DFT results

rhombohedral SrNiSi₂ (R3m); r²SCAN+rVV10; near-Fermi-level density of states (DOS, window half-width ≈ 0.2 eV) 0.310 states/eV per atom; mean magnitude of the group velocity on the Fermi surface 4.837 10⁵ m/s